MnFePt6 (Fm-3m) by SevenNet-l3i5 (machine-learned potential) => K0 243 GPa
ScInGaN3 (C2/c) by r²SCAN => theoretical smallest direct gap 2.225 eV
SnBi (I-4m2) by r²SCAN (remark: without LO-TO splitting) => highest Γ-point phonon frequency 78 cm⁻¹
V2RuFe (P4/mmm), under biaxial strain of -1.6% in the (100) plane by CHGNet 0.3.0 (machine-learned potential) => strain energy 2.211 meV per atom, direction-averaged in-plane stress σip (positive for tension) -1.821 GPa
NaCl-type potassium fluoride by PBE+D4 => Poisson's ratio νH in the Hill approximation 0.265, isotropic aggregate VP 4.679 km s⁻¹, transverse sound velocity vt of the polycrystalline aggregate 2.646 km s⁻¹, elastic Debye temperature θD 325.3 K; vs lab value: Poisson's ratio = 0.275 (rock salt, 295 K, Hill average of single-crystal constants, ultrasonic pulse), longitudinal speed of sound = 4.63 km/s (NaCl structure, polycrystal, derived from elastic constants and density, VRH average), transverse speed of sound = 2.609 km/s (rock salt, 298 K, Hill average of single-crystal constants, ultrasonic pulse), Debye temperature = 321.4 K (rock salt, single crystal, 298 K, from elastic constants, Hill average of room-temperature elastic constants, ultrasonic pulse)
MgZnSi2O6 (R3) by r²SCAN => directional harmonic mean hole mass ⟨1/mh*⟩⁻¹ 2.250 m_e
PtPdSnSi (Pmc2_1), in the unit cell of PtPdGeSi by RPBE => theoretical Eg 0.0 eV
InB3N2As2 (R3m) by PET-OMat-S (machine-learned potential) (remark: without LO-TO splitting) => highest Γ-point phonon frequency 963 cm⁻¹